Simulation summary

| compound | space group | case | functional | thickness for an optical density of 3 at 193 nm [nm] | film's refractive index n at 193 nm | film's extinction coefficient k at 193 nm |
|---|---|---|---|---|---|---|
| V5Cr | Cmmm | gap: HSE06 | r2SCAN, with independent particles | 52 | 0.62 | 2.24 |
| V<sub>2</sub>CrS<sub>4</sub> | C2/m | gap: HSE06 | r2SCAN, with independent particles | 60 | 1.74 | 1.80 |
| TaSc<sub>3</sub>N<sub>4</sub> | P6<sub>3</sub>/mmc | gap: HSE06 | r2SCAN, with independent particles | 67 | 2.53 | 1.54 |
| hexagonal Sb2Te | P-3m1 | gap: HSE06 | r2SCAN+D4, with independent particles | 75 | 1.04 | 1.49 |